Simulation summary

- KAsO2 (space group #57), conduction electrons: HSE06+SOC thermopower at room temperature for a doping level of 1e+18 cm⁻³ -704 uV/K, thermopower at room temperature for a doping level of 1e+19 cm⁻³ -506 uV/K, thermopower at room temperature for a doping level of 1e+20 cm⁻³ -311 uV/K, thermopower at room temperature for a doping level of 1e+21 cm⁻³ -135 uV/K
- ScAlSe3 (space group #40), conduction electrons: HSE06+SOC thermopower at room temperature for a doping level of 1e+18 cm⁻³ -552 uV/K, thermopower at room temperature for a doping level of 1e+19 cm⁻³ -354 uV/K, thermopower at room temperature for a doping level of 1e+20 cm⁻³ -161 uV/K, thermopower at room temperature for a doping level of 1e+21 cm⁻³ -66 uV/K
- alpha-AlO(OH), conduction electrons: r2SCAN+SOC thermopower at room temperature for a doping level of 1e+18 cm⁻³ -379 uV/K, thermopower at room temperature for a doping level of 1e+19 cm⁻³ -190 uV/K, thermopower at room temperature for a doping level of 1e+20 cm⁻³ -57 uV/K
- CaMg2WN4 (space group #31), conduction electrons: r2SCAN+SOC thermopower at room temperature for a doping level of 1e+18 cm⁻³ -574 uV/K, thermopower at room temperature for a doping level of 1e+19 cm⁻³ -377 uV/K, thermopower at room temperature for a doping level of 1e+20 cm⁻³ -197 uV/K, thermopower at room temperature for a doping level of 1e+21 cm⁻³ -103 uV/K
- LaF3 (space group #165), holes: HSE06+SOC thermopower at room temperature for a doping level of 1e+18 cm⁻³ 613 uV/K, thermopower at room temperature for a doping level of 1e+19 cm⁻³ 416 uV/K, thermopower at room temperature for a doping level of 1e+20 cm⁻³ 227 uV/K, thermopower at room temperature for a doping level of 1e+21 cm⁻³ 94 uV/K
- BaGe2F6 (space group #15), conduction electrons: r2SCAN+SOC thermopower at room temperature for a doping level of 1e+18 cm⁻³ -715 uV/K, thermopower at room temperature for a doping level of 1e+19 cm⁻³ -517 uV/K, thermopower at room temperature for a doping level of 1e+20 cm⁻³ -319 uV/K, thermopower at room temperature for a doping level of 1e+21 cm⁻³ -127 uV/K
- K2Pt(IO3)6 (space group R-3), holes: r2SCAN+SOC (remark: The holes are so heavy that they may hop rather than move in bands, which the calculation assumes) thermopower at room temperature for a doping level of 1e+18 cm⁻³ 694 uV/K, thermopower at room temperature for a doping level of 1e+19 cm⁻³ 495 uV/K, thermopower at room temperature for a doping level of 1e+20 cm⁻³ 298 uV/K, thermopower at room temperature for a doping level of 1e+21 cm⁻³ 105 uV/K
- YAgP2S6 (space group #163), conduction electrons: r2SCAN+SOC thermopower at room temperature for a doping level of 1e+18 cm⁻³ -670 uV/K, thermopower at room temperature for a doping level of 1e+19 cm⁻³ -472 uV/K, thermopower at room temperature for a doping level of 1e+20 cm⁻³ -272 uV/K, thermopower at room temperature for a doping level of 1e+21 cm⁻³ -80 uV/K